DFT results

PET-OMat-S (machine-learned potential) predicts that Ag2AlInSe4 (Pm) (1 + 1 superlattice) has a cell volume per atom of 28 A^3/atom. PET-OMat-S (machine-learned potential) gives TiNiPt2Ga2 (Amm2) a bulk modulus K of 161 GPa. LDA predicts that AgCu (Cmmm) has an average DOS within approximately ±0.4 eV of the Fermi level of 0.285 states/eV per atom. PBEsol predicts that Fe2 Ge6 La1 Pr1 (Pmn2$_{1}$) (2/2 superlattice) has a volumetric mass density of 7.656 g/cm3, a mean nearest-neighbour (NN) spacing of 2.438 Å, a lattice constant a of 4.267 Å, a unit cell dimension b of 8.542 Å, a unit cell dimension c of 9.846 Å and an average distance from Pr to its 17 nearest neighbors of 3.249 Å. WC gives CoAlSi (P4/nmm) an average DOS within approximately ±0.4 eV of the Fermi level of 0.514 states/eV per atom. r2SCAN+D3(BJ) predicts that Cd1 Hg1 O2 (Pmma) (1/1 superlattice) has a R at 589 nm of 26.04 %, a refractive index n (λ = 589 nm) of 2.905, a k at 589 nm of 0.680, a refractive index n (λ = 193 nm) of 1.735 and a k at 193 nm of 0.945. PBEsol+DMFT gives Ca1 Nb2 O6 Sr1 (P4/mmm) (2/2 superlattice) a highest long-lived on-site d-electron moment in the paramagnetic (PM) phase of 0.188 μ_B, a highest instantaneous on-site magnetic moment of the d electrons of 1.500 μ_B and a QP mass enhancement of 1.213. LDA predicts that rock-salt KBr (Fm-3m) has a ΔE$_{f}$ of -2.1 eV per atom. Experimentally, KBr (Fm-3m) has a formation enthalpy of -94.12 kcal/mol (NaCl type, 298 K). PBEsol gives Sn1 Zr1 (Cmcm) a ΔE$_{f}$ of -0.5 eV per atom. PET-OMAD-S (machine-learned potential) predicts that CsBaSb (P4/nmm) has an arithmetic mean of the Voigt and Reuss shear moduli of 3.71 GPa, a VRH Young's modulus of 10.13 GPa, a c$_{11}$ of 21.18 GPa, a c$_{12}$ of 3.36 GPa, a c$_{13}$ of 11.27 GPa and a c$_{33}$ of 21.84 GPa. optB88-vdW gives HfZrGe2 (Pmc21) (2 + 2 superlattice) (remark: doubtful: it includes the strain energy of another functional's geometry) a ΔE$_{f}$ of -0.7 eV per atom. r2SCAN predicts that Mg1 Se2 Zn1 (P$\bar{4}$2$_{1}$m) (2/2 superlattice) has a cell volume per atom of 26 A^3/atom.